Computed values

Compound, Symmetry, Functional, Result
CsAgCuTaTe4, Ama2, DFT (r2SCAN), incompressibility 16 GPa
Ac5InTe4, I4/m, r2SCAN+rVV10, volume per atom 38.1 Å^3/atom
Ni2MnS3, R-3c, DFT (r2SCAN), formation energy -0.67 eV per atom
Ca9Sn3Si4O16I8, P1, r2SCAN+rVV10, volume per atom 19.6 Å^3/atom